crystal & symmetry & case & experiment & method & remark & result \\
\hline
Sr2Mg2ZnHg3Si4 & Cm & - & - & WC & - & formation energy per atom -0.35 eV atom⁻¹ \\
TiTe$_{2}$ (titanium telluride) & P6$_{3}$mc & - & TiTe2 (P-3m1): density 6.28 g/cm³ & r2SCAN+rVV10 & - & unit cell dimension a 3.778 Å; unit-cell parameter c 13.58 Å; theoretical density 5.996 g/cm³; mean distance to the closest neighbouring atom 2.769 Å \\
SiCl$_{3}$At & Pmn2$_{1}$ & fixed SiBr$_{3}$At cell & - & HSE06+D3 & - & calculated bandgap energy 4.78 eV \\
ordered InAs$_{0.5}$Sb$_{0.5}$ & P4/nmm & initial space group Pmmn & - & HSE06 & doubtful: it includes the strain energy of another functional's geometry & relative energy E$_{rel}$ (reference: P4/nmm structure) -0.02 meV/atom \\
ordered In$_{0.875}$Ga$_{0.125}$As$_{0.5}$Sb$_{0.5}$ & Pm & - & - & GGA-PBEsol & - & formation energy per atom -0.11 eV atom⁻¹ \\
BaLi2HfSe4 & I-42m & - & - & GGA-PBEsol & - & calculated bandgap energy 2.20 eV \\
ordered Zn$_{0.75}$Hg$_{0.25}$S$_{0.75}$Te$_{0.125}$Se$_{0.125}$ & Imm2 & (001)-plane biaxial strain: -0.8% & - & HSE06 & - & average volume per atom 22.7 Å³ per atom \\
Y$_{2}$CuAgSe$_{4}$ (yttrium copper silver selenide) & C2/m & C2/m-ordered, unlike-pair fraction 0% & - & GGA-PBEsol & - & average volume per atom 23.7 Å³ per atom \\
ordered Hf$_{0.25}$Zr$_{0.75}$S$_{0.75}$Se$_{1.25}$ & Cm & - & - & EV93 & - & calculated direct band gap 0.717 eV \\
intermetallic ScPdGa & P6$_{3}$/mmc & - & - & GGA-PBEsol & without LO-TO splitting & highest-frequency Γ mode without LO–TO splitting 275 cm-1 \\
intermetallic CrCo$_{5}$ & Cmmm & - & - & PBEsol+DMFT & - & largest screened d-shell local moment in the paramagnetic phase 0.407 μ_B; maximum equal-time d-shell moment 2.081 μ_B; quasiparticle mass renormalization 1.675 \\
intermetallic Ni$_{2}$Cu$_{5}$ & C2/c & - & - & GGA-PBEsol & - & formation energy per atom 0.03 eV atom⁻¹ \\